the gas-phase reaction RuO4 + cyclo[NHSiH2NHSiH2] → RuO3(cyclo[NSiH2NHSiH2])(OH) (second reactant: a molecular model of a silazane ring of two Si; surface modeled: silicon nitride) was studied in ωB97X-D3(BJ) (remark: a species has a lower, rearranged form), where its charge on the ruthenium centre in the product by Hirshfeld partitioning equals 1.02 e.